First-principles data

Rb4GaNbF12 in P-3m1 (on the lattice of Rb4GaVF12) was studied in PBEsol, where its average nearest-neighbor distance equals 2.093 Å and its mean distance between the niobium site and the 6 closest atoms equals 1.904 Å.
Within PBEsol, Zr2Ta3C5 in R-3m (-3.6% biaxial strain in the (0001) plane, other dimensions held) is found to have an average nearest-neighbor distance of 2.197 Å, a shortest Ta–X distance (X in the first shell) of 2.173 Å and a maximum first-shell bond length around tantalum of 2.189 Å.
BaSrTi2O6 in Cmmm (on the lattice of BaSrHf2O6) was studied in PBE, where its average nearest-neighbor distance equals 2.254 Å and its mean distance between the titanium site and the 6 closest atoms equals 2.086 Å.
Within PBEsol, AuCl in P63mc (remark: doubtful) is found to have an average nearest-neighbor distance of 2.310 Å.
ordered MoS0.5Se1.5 in P2/m (+4.5% shear strain between [010] and [001]) was studied in r2SCAN+D3(BJ), where its average nearest-neighbor distance equals 2.461 Å, its shortest Se–X distance (X in the first shell) equals 2.517 Å and its maximum first-shell bond length around selenium equals 2.533 Å.
CdAsTe3 in C2/m (-3% biaxial strain in the (001) plane, other dimensions held) was studied in PBE+D3(BJ), where its average nearest-neighbor distance equals 2.641 Å, its shortest As–X distance (X in the first shell) equals 2.542 Å and its maximum first-shell bond length around arsenic equals 2.569 Å.
ScTaO4 in P-4m2 (at 7.5 GPa) was studied in LDA (remark: doubtful), where its average nearest-neighbor distance equals 1.988 Å, its shortest Ta–X distance (X in the first shell) equals 1.957 Å and its maximum first-shell bond length around tantalum equals 1.957 Å.
Ni2MnIn in Fm-3m (-2.4% biaxial strain in the (001) plane, other dimensions held) was studied in PBE, where its average nearest-neighbor distance equals 2.578 Å, its shortest In–X distance (X in the first shell) equals 2.578 Å and its maximum first-shell bond length around indium equals 2.578 Å.